At the HSE12s level, La1 Pd6 Zr1 [P4/mmm] (uniaxial strain ε = +1.5% along [100]) shows a calculated energy gap of 0.00 eV.